DFT results

According to r²SCAN, Fe in solid solution in RhAl (No. 221) (chemical-potential range limited by precipitation of the pure elements or by vacancies forming spontaneously, without other compounds as competing phases) (remark: this method missed its lab check; this route is in doubt) has an activation energy for Rh-vacancy-mediated diffusion at equilibrium under Rh-rich conditions, referenced to the most stable site of 7.25 eV and an equilibrium Ea for Rh-vacancy-assisted diffusion from the ground-state site, Al-rich of 3.51 eV.